DFT results

- WMoSiGe3 [Cm], neutral Ge vacancy (next to 3 Ge, 3 Mo, 2 Si and 2 W), 36-atom cell: r²SCAN mean outward displacement of first-shell atoms from the defect site -0.047 Å, largest host-atom relaxation distance 0.289 Å
- Ga4BAs4Sb [R3m]: PET-OMat-S (machine-learned potential) atomic volume 22.9 Å³ per atom
- orthorhombic Ba2CuGa7 [Cmm2]: HSE12s (remark: doubtful) electronic density of states near the Fermi level (within about 0.4 eV) 0.303 states/eV per atom
- VNi2Zn [P4/mmm], (110) surface, 5.4 Å film: PET-OMat-S (machine-learned potential) γ_surf 2.21 J m-2
- tetragonal Ca8AuBi5 [I-4], Bi_Ca[0] (site 2 of 2), 28-site supercell: SCAN+rVV10 computed electronic gap between occupied and empty levels 0.000 eV
- tetragonal Fe2ZnGa [P4/mmm]: PBEsol electronic density of states near the Fermi level (within about 0.4 eV) 0.778 states/eV per atom, near-E_F spin polarization -59.86 %, maximum local spin moment 2.136 μ_B
- monoclinic potassium tetrachloroaurate(III) (KAuCl4) [P2_1/c], Ge_Au (site 1 of 2), site fraction 1/4: DSH (remark: doubtful: a hybrid seldom loses a moment, so this one has probably kept a false state from its start) net magnetic moment of the simulation cell (spin only) 0.000 μ_B, maximum local spin moment 0.000 μ_B
- Co3PdNi2 [P4/mmm], (110) surface, 3.5 Å film: HSE06 (remark: doubtful: the cells may be in different spin or electronic states, so their differences needn't come from the stated change) electronic density of states near the Fermi level (within about 0.2 eV) 0.228 states/eV per atom, maximum local spin moment 2.379 μ_B